First-principles data

According to DFT (r2SCAN), BaLaGa3O7 (space group Cmm2) has a closest Ga–O contact distance of 1.80 angstrom, a closest La–O contact distance of 2.35 angstrom and a closest Ba–O contact distance of 2.70 angstrom.
According to r2SCAN + spin-orbit coupling, CuVO4 (space group Imma) (remark: The undoped crystal's own electrons and holes change the coefficient by 10 μV/K or more up to 10¹⁹ per cm³ at 600 K and up to 10²⁰ at 900 K, and the second set's often at heavier doping and lower temperature too. Those values hang on the gap, and on giving electrons and holes the same relaxation time. r2SCAN usually makes a gap too narrow. HSE06 gives these bands a gap of 1.88 eV) has an undoped conductivity σ divided by scattering time τ at room temperature of 0.0011 ×10¹⁸ per Ω m s, an undoped conductivity σ divided by scattering time τ at 600 K of 0.22 ×10¹⁸ per Ω m s and an undoped conductivity σ divided by scattering time τ at 900 K of 1.5 ×10¹⁸ per Ω m s.
According to r2SCAN and HSE06, Ba2InRuO6 (space group Fm-3m) has an optical dielectric constant of 5.25, an ε_ionic of 17.1, an index of refraction (n) of 2.29, an optical birefringence of 0.000, a below-gap reflectance of 0.154 and an electronic polarizability of 19.4 Å³ per formula unit.
At the DFT (r2SCAN) level, Ga-1212 Sr2EuCu2GaO7 (evaluated at temperature T = 600 K) shows a phonon frequency below which 50% of the heat is carried of 64 cm^-1 and a phonon frequency below which 90% of the heat is carried of 340 cm^-1.
At the r2SCAN+rVV10 level, BiSb3Se6 (space group P21/m) shows a vibrational free energy at 50 K of 19 meV/atom, a vibrational free energy at 100 K of 11 meV/atom, a vibrational free energy at 200 K of -18 meV/atom, a vibrational free energy at 298 K of -59 meV/atom, a vibrational free energy at 600 K of -230 meV/atom and a vibrational free energy at 1000 K of -515 meV/atom.
At the DFT (r2SCAN) level, Sn4OF6 (space group P212121) (remark: signs depend on the cell's orientation) shows a piezoelectric modulus d14 of -10.9 pC/N, a piezoelectric modulus d25 of -3.3 pC/N and a piezoelectric modulus d36 of -22.1 pC/N.
At the DFT (r2SCAN) level, Li3Pb (space group Fm-3m) shows a root-mean-square Fermi velocity of 0.88 ×10⁶ m/s, an electron–phonon coupling-weighted log-average phonon energy ħω_log of 12 meV, a coupling-weighted RMS phonon energy of 23 meV, an EPC constant λ × second moment of the phonon energy ⟨ω²⟩ of 260 meV², a λ-weighted median phonon energy of 7.7 meV and a ħω_max of 45 meV.
According to HSE06 + spin-orbit coupling, holes in SrYAuSe3 (space group P21/m) has a 300 K Seebeck coefficient when doped to 1e+18 carriers per cubic centimeter of 501 μV K⁻¹, a 300 K Seebeck coefficient when doped to 1e+19 carriers per cubic centimeter of 306 μV K⁻¹, a 300 K Seebeck coefficient when doped to 1e+20 carriers per cubic centimeter of 133 μV K⁻¹ and a 300 K Seebeck coefficient when doped to 1e+21 carriers per cubic centimeter of 14 μV K⁻¹.
At the HSE06 + spin-orbit coupling level, CB electrons in BaZrV2O8 (space group P-3m1) shows a 300 K Seebeck coefficient when doped to 1e+18 carriers per cubic centimeter of -573 μV K⁻¹, a 300 K Seebeck coefficient when doped to 1e+19 carriers per cubic centimeter of -377 μV K⁻¹, a 300 K Seebeck coefficient when doped to 1e+20 carriers per cubic centimeter of -198 μV K⁻¹ and a 300 K Seebeck coefficient when doped to 1e+21 carriers per cubic centimeter of -69 μV K⁻¹.
According to DFT (r2SCAN), Dy3GaO6 (space group Cmc21) has a largest component of the Pockels tensor of 1.92 pm/V, a maximum electro-optic figure of merit n³r of 15.2 pm/V and a max. EO figure of merit n³r/ε_r (ε_r parallel to the field) of 1.15 pm/V.
According to r2SCAN+rVV10, CuSb2Xe4F20 (space group I-4) has a root mean square atomic displacement (F, ∥ c, 298 K) of 0.204 angstrom and a √⟨u_⊥c²⟩ of F at 298 K of 0.228 angstrom.
According to r2SCAN + spin-orbit coupling, CB electrons in Sn4TeSe2S (space group P2/m) (remark: The undoped crystal's own electrons and holes change the coefficient by 10 μV/K or more up to 10²⁰ per cm³ at 300 K, up to 10²⁰ at 600 K and up to 10²⁰ at 900 K, and the second set's often at heavier doping and lower temperature too. Those values, of which some even have their sign reversed, hang on the overlap, and on giving electrons and holes the same relaxation time. r2SCAN can close a real gap. HSE06 gives these bands no gap) has a 900 K Seebeck coefficient when doped to 1e+18 carriers per cubic centimeter of 7 μV K⁻¹, a 900 K Seebeck coefficient when doped to 1e+19 carriers per cubic centimeter of -1 μV K⁻¹, a 900 K Seebeck coefficient when doped to 1e+20 carriers per cubic centimeter of -57 μV K⁻¹ and a 900 K Seebeck coefficient when doped to 1e+21 carriers per cubic centimeter of -86 μV K⁻¹.
According to DFT (r2SCAN), MgAl2Si2 (space group P-3m1) has an EPC constant λ of 0.26, a proportion of the total e-ph coupling strength λ carried by the three lowest-lying branches of 46 %, a SC transition temperature (Tc) of 0.00 K, a superconducting Tc from anisotropic theory of 0.00 K, an electronic specific heat coefficient γ including electron-phonon enhancement of 2.0 mJ/(K² mol of formula units) and a total density of states at E_F (spin up + spin down) of 0.13 per eV per atom.
According to DFT (r2SCAN), MgCdSe2 (space group P3m1) has a powder SHG coefficient of 7.23 pm/V, a maximum SHG coefficient d for parallel pump and harmonic polarizations of 10.7 pm/V and a Miller coefficient of 0.100 pm/V.
According to DFT (r2SCAN), cadmium silicon diphosphide chalcopyrite has a vibrational free energy at 50 K of 49 meV/atom, a vibrational free energy at 100 K of 46 meV/atom, a vibrational free energy at 200 K of 32 meV/atom, a vibrational free energy at 298 K of 9 meV/atom, a vibrational free energy at 600 K of -101 meV/atom and a vibrational free energy at 1000 K of -304 meV/atom.
According to DFT (r2SCAN), Y2Se2S (space group Cmcm) (evaluated at temperature T = 600 K) has a phonon frequency below which 50% of the heat is carried of 73 cm^-1 and a phonon frequency below which 90% of the heat is carried of 204 cm^-1.
At the DFT (r2SCAN) level, NdY3S6 (space group P21/m) (evaluated at temperature T = 600 K) shows a 100 × F_cubic/F_harmonic at classical thermal displacements of 24, a 4ph percentage of the scattering rate of heat-carrying modes of 8 and an off-diagonal contribution to lattice thermal conductivity in percent of 17.
According to r2SCAN + spin-orbit coupling, holes in Sr3Ta6Si4O26 (space group P-62m) (remark: The holes are so heavy that they may hop rather than move in bands, which the calculation assumes) has a 300 K Seebeck coefficient when doped to 1e+18 carriers per cubic centimeter of 790 μV K⁻¹, a 300 K Seebeck coefficient when doped to 1e+19 carriers per cubic centimeter of 592 μV K⁻¹, a 300 K Seebeck coefficient when doped to 1e+20 carriers per cubic centimeter of 393 μV K⁻¹ and a 300 K Seebeck coefficient when doped to 1e+21 carriers per cubic centimeter of 188 μV K⁻¹.
According to r2SCAN+U, BaNiF4 (barium nickel tetrafluoride) (space group Cmc21) has an rms displacement of Ba along the a axis at 298 K of 0.080 angstrom, an rms vibrational amplitude of Ba in the b direction at 298 K of 0.137 angstrom, a root mean square atomic displacement (Ba, ∥ c, 298 K) of 0.112 angstrom, an rms displacement of Ni along the a axis at 298 K of 0.081 angstrom, an rms vibrational amplitude of Ni in the b direction at 298 K of 0.085 angstrom and a root mean square atomic displacement (Ni, ∥ c, 298 K) of 0.081 angstrom.
At the DFT (r2SCAN) level, HfBe13 (space group Fm-3c) shows an electronic density of states N(E_F) with SO coupling of 0.18 per eV per atom and a cohesion energy calculated with SO coupling of 4.14 eV atom⁻¹.
According to DFT-PBEsol, Pd7P3 (space group R-3) has a phonon energy ħω below which 50% of the resistivity ρ(77 K) arises of 7.4 meV.
According to HSE06 + spin-orbit coupling, CB electrons in SrBi2B4O10 (space group P-1) (remark: The electrons are so heavy that they may hop rather than move in bands, which the calculation assumes) has a peak thermoelectric power factor per relaxation time at room temperature of 4.0 ×10¹⁰ W/(m K² s), a peak thermoelectric power factor per relaxation time at 600 K of 3.2 ×10¹⁰ W/(m K² s) and a peak thermoelectric power factor per relaxation time at 900 K of 3.0 ×10¹⁰ W/(m K² s).
At the DFT (r2SCAN) level, Pt3CrO8 (space group P63mc) shows a root mean square atomic displacement (Pt, ∥ c, 298 K) of 0.061 angstrom, a √⟨u_⊥c²⟩ of Pt at 298 K of 0.048 angstrom, a root mean square atomic displacement (Cr, ∥ c, 298 K) of 0.061 angstrom, a √⟨u_⊥c²⟩ of Cr at 298 K of 0.059 angstrom, a root mean square atomic displacement (O, ∥ c, 298 K) of 0.076 angstrom and a √⟨u_⊥c²⟩ of O at 298 K of 0.068 angstrom.
At the r2SCAN and r2SCAN+rVV10 level, Ba5OS4 (space group I4) shows an optical dielectric constant of 4.37, an ε_ionic of 16.0, an index of refraction (n) of 2.09, an optical birefringence of 0.006, a below-gap reflectance of 0.124 and an electronic polarizability of 38.5 Å³ per formula unit.